Simulation summary

Co5Pt (Cmmm) / DFT-r2SCAN / shear modulus G 105 GPa / elastic modulus 271 GPa / Poisson's ratio σ 0.28 / mass per unit volume 11.5 g/cc / bulk modulus 209 GPa / universal anisotropy 0.94
Sc3ZnO (P63/m) / DFT-r2SCAN / shear modulus G 54.1 GPa / elastic modulus 136 GPa / Poisson's ratio σ 0.26 / mass per unit volume 4.30 g/cc / bulk modulus 94.3 GPa / universal anisotropy 0.52
tetragonal NbRu / DFT-r2SCAN / shear modulus G 58.3 GPa / elastic modulus 162 GPa / Poisson's ratio σ 0.39 / mass per unit volume 10.2 g/cc / bulk modulus 249 GPa / universal anisotropy 0.13
MnOF (C2/m) / r2SCAN+U / shear modulus G 56.9 GPa / elastic modulus 148 GPa / Poisson's ratio σ 0.30 / mass per unit volume 4.46 g/cc / bulk modulus 110 GPa / universal anisotropy 3.9
MgBeSn2P4 (I-4) / DFT-r2SCAN / shear modulus G 39.3 GPa / elastic modulus 99.4 GPa / Poisson's ratio σ 0.26 / mass per unit volume 3.67 g/cc / bulk modulus 70.1 GPa / universal anisotropy 0.53
TlCuHfSe3 (Cmcm) / DFT-r2SCAN / shear modulus G 24.0 GPa / elastic modulus 60.4 GPa / Poisson's ratio σ 0.26 / mass per unit volume 7.91 g/cc / bulk modulus 39.0 GPa / universal anisotropy 1.6
HfMoCr4 (F-43m) / DFT-r2SCAN / shear modulus G 72.1 GPa / elastic modulus 196 GPa / Poisson's ratio σ 0.36 / mass per unit volume 9.72 g/cc / bulk modulus 237 GPa / universal anisotropy 0.15
Ti6Ga2Al (P-62m) / DFT-r2SCAN / shear modulus G 55.9 GPa / elastic modulus 144 GPa / Poisson's ratio σ 0.29 / mass per unit volume 4.99 g/cc / bulk modulus 112 GPa / universal anisotropy 1.4
Sr4PdAg3 (Pmm2) / DFT-r2SCAN / shear modulus G 16.2 GPa / elastic modulus 41.7 GPa / Poisson's ratio σ 0.29 / mass per unit volume 5.31 g/cc / bulk modulus 32.7 GPa / universal anisotropy 0.24
AgScZrS4 (Imma) / DFT-r2SCAN / shear modulus G 25.5 GPa / elastic modulus 68.8 GPa / Poisson's ratio σ 0.35 / mass per unit volume 4.00 g/cc / bulk modulus 75.0 GPa / universal anisotropy 0.66
Ir4CuAl5 (P4/mmm) / DFT-r2SCAN / shear modulus G 118 GPa / elastic modulus 302 GPa / Poisson's ratio σ 0.27 / mass per unit volume 12.1 g/cc / bulk modulus 222 GPa / universal anisotropy 0.25
RbLaF4 (Pnma) / DFT-r2SCAN / shear modulus G 25.7 GPa / elastic modulus 67.4 GPa / Poisson's ratio σ 0.31 / mass per unit volume 4.96 g/cc / bulk modulus 58.0 GPa / universal anisotropy 0.32
Ca2NiRhGe4 (Amm2) / DFT-r2SCAN / shear modulus G 34.3 GPa / elastic modulus 89.5 GPa / Poisson's ratio σ 0.30 / mass per unit volume 5.99 g/cc / bulk modulus 70.2 GPa / universal anisotropy 1.2
Mg2Au (Pnma) / DFT-r2SCAN / shear modulus G 22.7 GPa / elastic modulus 60.7 GPa / Poisson's ratio σ 0.34 / mass per unit volume 7.16 g/cc / bulk modulus 55.6 GPa / universal anisotropy 1.7
Hf3RhPd2Ga3 (P-6) / DFT-r2SCAN / shear modulus G 76.4 GPa / elastic modulus 198 GPa / Poisson's ratio σ 0.30 / mass per unit volume 11.6 g/cc / bulk modulus 162 GPa / universal anisotropy 0.17
Sr2Pd3Pt (R-3m) / DFT-r2SCAN / shear modulus G 38.3 GPa / elastic modulus 102 GPa / Poisson's ratio σ 0.33 / mass per unit volume 9.49 g/cc / bulk modulus 100 GPa / universal anisotropy 0.22